Calculated properties

CGeSi (C2/m, no. 12) by HSE06 → density of states within about 0.2 eV of the Fermi level 0.028 states/eV per atom
LaNi₄Zn (Cmmm, no. 65) by SCAN+rVV10 → density of states within about 0.2 eV of the Fermi level 0.622 states/eV per atom
Zr₂AgCd (P4/mmm, no. 123) by r²SCAN+SOC → density of states within about 0.2 eV of the Fermi level 1.014 states/eV per atom, mean Fermi velocity 3.995 10⁵ m/s
TaNbCo6 (Fm-3m), +3% biaxial strain in the (110) plane by vdW-DF3-opt2 → density of states within about 0.2 eV of the Fermi level 1.020 states/eV per atom, energy relative to the unstrained cell 30.93 meV/atom, mean in-plane stress, positive in tension 14.22 GPa
CoNiB₂ (Amm2, no. 38), under an applied pressure of 12 GPa by r2SCAN → density of states within about 0.2 eV of the Fermi level 0.461 states/eV per atom, mean Fermi velocity 3.655 10⁵ m/s, Drude plasma energy (mean over directions) 5.160 eV, resistivity times mean free path, ρλ (mean over directions) 7.820 10⁻¹⁶ Ω m²
Ga₂NAs (P3m1, no. 156), +0.5% equibiaxial strain in (0001) by SCAN → density of states within about 0.2 eV of the Fermi level 0.118 states/eV per atom, energy relative to the unstrained cell 0.618 meV/atom, mean in-plane stress, positive in tension 0.837 GPa
TiIrRhIn (I4̄m2, no. 119), +1% biaxial (001) strain at constant perpendicular cell length by HSE06 → density of states within about 0.2 eV of the Fermi level 0.233 states/eV per atom, mean Fermi velocity 7.693 10⁵ m/s, energy relative to the unstrained cell 4.550 meV/atom, mean in-plane stress, positive in tension 4.567 GPa
Lu₃As₂Bi (P3̄m1, no. 164) by rev-vdW-DF2 → density of states within about 0.2 eV of the Fermi level 0.229 states/eV per atom